Na2Th(PO4)2 [C2/c]
functional: r2SCAN
formation energy from the elements: -2.90 eV per atom

monoclinic AcTiTaO6 [C2]
functional: r2SCAN
formation energy from the elements: -3.48 eV per atom

monoclinic Nb2RuSi2 [C2/m]
functional: r2SCAN
formation energy from the elements: -0.66 eV per atom

orthorhombic Rb2ZrSiO5 [Pnma]
functional: r2SCAN
formation energy from the elements: -2.94 eV per atom

rhombohedral K7CaY2B15O30 [R32]
functional: r2SCAN
formation energy from the elements: -2.74 eV per atom

FeInF3 [I4/mcm]
functional: r2SCAN+U
formation energy from the elements: -2.21 eV per atom

monoclinic YAg2Sn3Se6 [C2/m]
functional: r2SCAN+rVV10
formation energy from the elements: -0.69 eV per atom

orthorhombic AgCu2GaS4 [Pmn2_1]
functional: r2SCAN
formation energy from the elements: -0.41 eV per atom

trigonal Sc3ZrC2S2 [P3m1]
functional: r2SCAN
formation energy from the elements: -1.55 eV per atom

rhombohedral Ba10N5IBr4 [R-3m]
functional: r2SCAN+rVV10
formation energy from the elements: -1.46 eV per atom

tetragonal VCr3Pt12 [P4/mmm]
functional: r2SCAN
formation energy from the elements: -0.39 eV per atom

hexagonal YMgAu [P-62m]
functional: r2SCAN
formation energy from the elements: -0.74 eV per atom

tetragonal Tl2MnSnSe4 [I-42m]
functional: r2SCAN+rVV10
formation energy from the elements: -0.60 eV per atom

tetragonal La8PdGe5 [I-4]
functional: r2SCAN
formation energy from the elements: -0.90 eV per atom

monoclinic MnTa6C3S6 [C2/m]
functional: r2SCAN
formation energy from the elements: -1.06 eV per atom

Pd3VTe4 [P-43m]
functional: r2SCAN+rVV10
formation energy from the elements: -0.31 eV per atom